Simulation summary

According to rev-vdW-DF2, an ordered monolayer of the sulfonic acid C10H5F17O3S (R-SO3H → RSO3* + ½ H2, R = 1H,1H,2H,2H-perfluorodecyl) on bare (111)-oriented silver surface (areal density 2.32 nm⁻², 1-molecule supercell) (remark: this kind of calculation missed its lab check) has a monolayer thickness (from the uncoated surface's top atom to the molecules', not counting H) of 11.8 Å.
According to RPBE//r2SCAN+rVV10, the reaction O-H* + SiCl4 → O-SiCl3* + HCl (first ligand exchange) on hydroxylated bixbyite In2O3(111), with 3.4 bridging OH per nm² (1.78 nm² cell) (remark: r2SCAN+rVV10 missed its lab check on barriers; a barrierless path may exist; a higher saddle may lie on the way; the saddle covers only a later part of the step) has an activation barrier (from the start of the path) of 0.06 eV, a transition-state energy (relative to the separated reactants) of -0.06 eV and an overall barrier (largest rise from any state to a later one, desorption included) of 0.08 eV.
According to RPBE//r2SCAN+rVV10, the reaction O-Sn(NMe2)3* + H2O → O-Sn(NMe2)2(OH)* + HNMe2 (co-reactant's ligand exchange; following O-H* + Sn(NMe2)4 → O-Sn(NMe2)3* + HNMe2; the grafted Sn is bonded to two O of the surface) on hydroxylated monoclinic-phase HfO2 (-111), OH site density 2.3 per nm² terminal plus 2.3 per nm² bridging (cell cross-section 1.31 nm² parallel to the surface) (remark: not checked against measurements) has an adsorption energy before reaction (negative if bound) of -0.62 eV, a reaction energy (from the separated reactants to the separated products) of -1.06 eV, a reaction energy (from the separated reactants to the adsorbed products, before desorption) of -0.89 eV and a desorption energy of the gaseous product of -0.17 eV.
According to rev-vdW-DF2, IrF3(ads) → IrF2(ads) + F(ads) on the Ir(100) surface (remark: this method missed its lab check; further bonds break past the saddle) has an activation barrier from the adsorbed reactant of 0.38 eV.
According to r2SCAN with semicore states, an O atom (bonded to 2 In and 1 Ga at 1.92 to 2.11 Å) in amorphous In-Ga-Zn oxide (In:Ga:Zn = 2:1:3) (defect-free, quenched sample 7) (remark: such values missed their lab check; a learned potential made the glass) has a quadrupole coupling C_Q of ¹⁷O of 6.05 MHz.
At the RPBE level, a vacancy of S next to interstitial H in 2H-WS2 in P63/mmc (2H polytype, at the measured lattice, charge -1, C3v symmetry) (remark: the ground state's spin is unsure) shows a mean distance from H to 3 W neighbours (for the defect's H) of 2.036 Å.
According to ωB97M-V/SMD//B3LYP-D4, Sn–N bond breaking by OH⁻(aq) in the Sn(OH)3-NHSn(OH)3 cluster model of an oxidized Sn nitride surface (microsolvated by 3 additional H2O, c(etchant) = 1 mol/L, bond hydrolysis) (remark: this method missed its lab check; the change with temperature is unreliable; the metal has fewer neighbors than in many solids, so may react far more easily than its film; the metal may hold too few waters; ωB97M-V's barriers on metals are below measured ones; forms with a further bridge, which can be much lower, were left out) has a Gibbs energy barrier at 80 °C (largest rise from the reactants or any minimum reached first) of 63.7 kJ/mol and a log10 of the Eyring rate per bond in s⁻¹ (80 °C, 1 mol/L of etchant) of 3.4.
According to ωB97M-V//ωB97X-D3(BJ), the bimolecular gas-phase exchange BH2Br + SiH4 → BH3 + SiH3Br (remark: not checked against measurements) has a reaction enthalpy at 298 K of 4.4 kJ/mol, a Gibbs energy of reaction at 100 °C and 1 bar of 4.3 kJ/mol, a Gibbs energy of reaction at 200 °C and 1 bar of 4.2 kJ/mol, a Gibbs energy of reaction at 300 °C and 1 bar of 4.0 kJ/mol and a Gibbs energy of reaction at 400 °C and 1 bar of 3.8 kJ/mol.
According to transition-state theory on PBEsol with r2SCAN+rVV10's prefactor, a single Fe adatom on the Ta(100) surface (remark: the same calculation in r2SCAN+rVV10 missed its lab check on barriers; functionals disagree on its spin) has a rate per path of hopping in the easiest direction (25 °C) of 3.2e-09 s⁻¹, a rate per path of hopping in the easiest direction (100 °C) of 5.8e-05 s⁻¹, a rate per path of hopping in the easiest direction (250 °C) of 4.2 s⁻¹ and a rate per path of hopping in the easiest direction (400 °C) of 2100 s⁻¹.
According to ωB97M-V//ωB97X-D3(BJ), the gas-phase oxidative addition Ru(cod)(CO)2 + CH4 → RuH(CH3)(cod)(CO)2 (cod: 1,5-cyclooctadiene) (remark: this method missed its lab check on activation energies) has an activation enthalpy at 298 K (from separated reactants, singlet path) of 51.4 kJ/mol.
According to RPBE on rescaled r2SCAN geometries, one fluorine atom introduced into the amorphous Cu50Ta50 structure (mean across simulation boxes, uncorrected for zero-point motion) (remark: not checked against measurements; for H in metallic glasses such barriers are mostly above the measured ones; a learned potential made the glass) has an activation energy of permeation (per atom, from F2 gas) of -0.60 eV and an activation energy of diffusion of 1.36 eV.
According to DFT-r2SCAN, an O atom (bonded to 1 In and 3 Zn; 2.84 Å from the defect) at an O vacancy holding one H (charge -1; as H on metal; the missing O was bonded to 4 Zn; nearest metals Zn at 1.8 Å, Zn at 1.8 Å, Zn at 2.0 Å, Zn at 2.1 Å and Zn at 2.9 Å) in In-Zn-O in the amorphous phase (In:Zn at. ratio 1:2) (remark: not checked against measurements; a learned potential made the glass; it may ionize in a larger cell; metals trap two of the electrons, and in HSE06 such forms are almost never as stable as charge +1; without the cell's charged background, about 0.2 eV higher per unit of positive charge; with the core hole its sign may differ) has an initial-state O 1s binding-energy shift (relative to its element's mean in the defect-free film) of -0.07 eV and an initial-state O 1s binding-energy shift (relative to the same atom without the defect) of -0.01 eV.
According to DFT-HSE06, a nearest-neighbor Mg(Al)–F(O) pair in corundum (Al2O3) (charge +1, spin 1/2, about C1 symmetry, nucleus: O with 4 Al at 1.87 to 2.03 Å, 2.49 Å from the atom with the most spin) (remark: HSE06, which gave the structure, may spread the hole too far) has a principal ¹⁷O hyperfine value (smallest in size) of 8.50 MHz, a principal ¹⁷O hyperfine value (middle in size) of 8.58 MHz, a principal ¹⁷O hyperfine value (largest in size) of -68.1 MHz and a core-polarization part of the isotropic ¹⁷O hyperfine coupling of 21.3 MHz.
According to LAK ΔSCF on r2SCAN geometries, an O atom (of a hydroxyl; neighbours In at 2.23 Å (which has 5 O), In at 2.25 Å (5 O), In at 2.29 Å (6 O); H at 0.993 Å; 0.99 Å from the defect) at interstitial H (charge +1; as a hydroxyl; nearest metals Zn at 2.3 Å, In at 2.6 Å, In at 2.7 Å, In at 2.8 Å and In at 3.0 Å) in In-Zn-O in the amorphous phase (In:Zn at. ratio 2:1) (remark: a learned potential made the glass; without the cell's charged background, about 0.2 eV higher per unit of positive charge) has a core-level O 1s binding-energy shift (relative to its element's mean in the defect-free film) of 1.47 eV.
According to r2SCAN+rVV10, the reaction HI(g) → I(surface) + 1/2 H2(g) on initially bare Al(100), after adsorbing 3.1 I per nm² (1.27 nm² cell) (remark: this method missed its lab check; a rebuilt layer, which a real surface needn't reach) has a mean reaction energy (from zero up to this coverage) of -1.53 eV.
According to harmonic transition-state theory on optB88-vdW//rev-vdW-DF2, the dissociation of adsorbed SiH4 into adsorbed SiH3 and H on the Br-covered, Si-terminated TaSi2(10-12) surface (7.9 Br nm⁻²) (1.53 nm² of surface per periodic cell) (remark: the same calculation in rev-vdW-DF2 missed its lab check on clean surfaces' barriers; the surface itself rearranges; an adsorbed state may be short-lived; the layer has a lower arrangement that the search missed; the layer rearranges into a higher form than its reference, and a lower one may exist; may include a further rebuilding of the surface; getting through the layer probably has a higher barrier) has a log10 of the backward rate constant in s⁻¹ (300 °C, per site at unit coverages) of 5.7.